DFT results

NbFeIrAl (F-43m); r2SCAN; density of states within about 0.2 eV of the Fermi energy 0.366 states/eV per atom; average Fermi velocity 3.365 10⁵ m/s; near-E_F spin polarization 80.34 %; maximum site-projected spin moment 1.395 Bohr magnetons